Task: estimate the r²SCAN result for ZrNi4Ag (F-43m).
Answer: a 6.777 Å

Q: What does r²SCAN give for a Sb-for-Nb substitution in A15 Nb3Ge (1 in 24)?
A: The a is 5.166 Å, the mean distance between the dopant and its 14 nearest neighbours is 3.074 Å and the relative change in volume per atom is 1.126 %.

Q: What does r²SCAN give for Sc3Si5 (P31m)?
A: The a is 6.302 Å and the c-axis lattice parameter is 3.884 Å.

Task: estimate the r²SCAN result for Ge substituting for As in Al5P3AsSb (R3m) (1 in 4).
Answer: a 3.982 Å, c-axis lattice parameter 49.48 Å, mean distance between the dopant and its 4 nearest neighbours 2.402 Å and relative change in volume per atom 0.022 %